Simulation summary

formula	case	functional	remark	¹⁷⁷Hf isotropic hyperfine parameter a_iso [MHz]	¹⁷⁷Hf anisotropic hyperfine parameter b (A∥ = a + 2b) [MHz]
baddeleyite-type HfO₂	Fe atom occupying a Hf lattice site, charge +1, spin 5/2, about C1 symmetry, nucleus: Hf with 7 O at 2.04 to 2.25 Å, 3.13 Å from the atom with the most spin	PBEsol on HSE06 geometries	hardly checked against measurements for such a metal; not a gapped ground state in this method; the isotropic part lacks core polarization	3.35	0.47